Calculated properties

Rb2ReBr5F in I4mm
functional: r²SCAN+rVV10
size of the Re NMR quadrupolar coupling C_Q: 721 MHz
highest Re NQR frequency: 216 MHz
electric field gradient (EFG) V_zz at fluorine nuclei: 11.2 ×10²¹ V/m²
EFG asymmetry parameter η at the F site: 0.00

BaMg2IrGa in P4/mmm
functional: r2SCAN
average atomic basin volume of barium from Bader analysis: 30.8 Å³
average atomic basin volume of magnesium from Bader analysis: 10.0 Å³
average atomic basin volume of iridium from Bader analysis: 50.4 Å³
average atomic basin volume of gallium from Bader analysis: 24.6 Å³

CaLaPtSi3 in Fmmm
functional: r2SCAN
d_NN(Pt–Si): 2.36 angstrom
closest Si–Si contact distance: 2.37 angstrom
d_NN(Ca–Si): 3.21 angstrom
d_NN(La–Si): 3.22 angstrom

CaLa2F8 in C2/m
functional: r2SCAN
DOS effective mass m_d* of the conduction band: 46 mₑ
conduction band effective density of states N_c at 300 K: 7.9e+21 cm^-3
ΔE to next CB: 0.00 eV
m_h*: 5.2 mₑ
density of states effective mass of holes: 5.3 mₑ
effective density of states in the valence band at 300 K: 3.1e+20 cm^-3

Ni9Sb2As in P4/mmm
functional: r2SCAN
d_NN(Ni–As): 2.50 angstrom
closest Ni–Ni contact distance: 2.50 angstrom
d_NN(Ni–Sb): 2.59 angstrom

La3YBi5 in P6_3/mcm
functional: r²SCAN+rVV10
wavelength at the reflectance minimum: 450 nm
R_min at the reflectivity dip: 46 %

Cu3MnTe2S2 in Cmm2
functional: r2SCAN
remark: metallic, and in good metals electrons carry most of the heat
K/μ: 1.90
P-wave velocity V_P: 3.39 km/s
S-wave velocity V_S: 1.89 km/s
average sound velocity: 2.10 km/s
Debye temp.: 222 K
κ_min: 0.50 W/(m·K)

α′-Ca(BH4)2 in I-42d
functional: r2SCAN
size of the B NMR quadrupolar coupling C_Q: 0.116 MHz
highest B NQR frequency: 0.066 MHz

HfZr2Zn2 in P4/mbm
functional: r2SCAN
real part of the dielectric constant at a wavelength of 633 nm: -1.9
imaginary part of the dielectric function at 633 nm: 11

LaRuIn in Pnma
functional: r2SCAN
DOS(E_F): 0.49 per eV per atom

Sc3PdGa5 in P-62m
functional: r2SCAN
imaginary part of the dielectric constant due to interband transitions at 3 eV: 17
imaginary part of the dielectric constant due to interband transitions at 5 eV: 10

CsKMo3O10 in P-1
functional: r2SCAN
second-order elastic constant C45: -2.7 GPa
second-order elastic constant C46: 0.5 GPa
second-order elastic constant C56: -2.0 GPa

La2NiPt3Sn4 in P-4m2
functional: r2SCAN
theoretical density: 10.4 g/cm³

Ni2CuZn in Cm
functional: r2SCAN
formation energy from the elements: -0.07 eV atom⁻¹

Y4Mg5Sn6 in Cmc2_1
functional: r2SCAN
ρλ along the worst axis: 264 ×10⁻¹⁶ Ω m²

PaHSeI in R3m
functional: r²SCAN+rVV10
DOS(E_F): 0.47 per eV per atom